Calculated properties

## orthorhombic BiCuSnS$_4$ [Imma, orthorhombic]
r2SCAN meta-GGA results
perceptual lightness L*: 63
a* (CIELAB colour): -1
b*: -7
C*$_{ab}$: 8